Simulation summary

Calculations on WOs4 (P21/m) with r2SCAN yield a net magnetic moment of 0.00 μB per atom.
Calculations on monoclinic rhenium(IV) oxide (P2$_1$/c) with PBE yield a net magnetic moment of 0.00 μB per atom.
With r2SCAN, we obtain for ZnCo$_2$O$_4$ (zinc cobaltite) (Fd-3m) a net magnetic moment of 0.00 μB per atom.
With HSEsol, we obtain for Li2MgGeSe4 (I-4) a net magnetic moment of 0.00 μB per atom.